α-Al2O3(0001), hydroxylated, 15.3 bridging OH groups/nm², reaction O-H* + Si2Cl6 → O-Si(SiCl3)Cl2* + HCl (first ligand exchange; SiCl3 = trichlorosilyl), 1.37 nm² supercell / ωB97M-V//r2SCAN+rVV10 (remark: r2SCAN+rVV10 missed its lab check on barriers) / ΔE‡ measured from the infinitely separated reactants 0.12 eV
free-standing HfO2 slab (parent phase: polar orthorhombic Pca21, orientation: (101), cation layers: 8), Ps along c, 1 × (Cl⁻ on the + face, H⁺ on the − face) adsorbed per cell of area 36 Å² / HSE06 on r2SCAN+rVV10 geometries (remark: this method missed its lab check; sensitive to the arrangement of H; the k-mesh can miss a band edge) / ionisation potential from the bulk valence band maximum at the positively polarised face 8.25 eV / bulk-referenced ionization potential of the negatively polarized surface 6.75 eV
thermal ALD of Ir on Ir(111) from IrCl(CO)3, then HCOOH, doses: 10 Pa for 2 s then 100 Pa for 10 s, with 5 s purges / a mean-field microkinetic model on optB88-vdW//rev-vdW-DF2 (worse than guessing on published processes) (remark: this model missed its lab check; the model has no sink for the precursor's carbon, so any that stays limits growth; self-limited growth) / net Ir deposition per ALD cycle at 100 °C 0.59 atoms/nm² / net Ir deposition per ALD cycle at 200 °C 10 atoms/nm²
Σ77 (645)[11-2] symmetric tilt grain boundary in CsCl-type NiAl / RPBE (remark: not checked against measurements; a lower structure may exist; may depend on the cell's size) / γGB 0.927 J/m2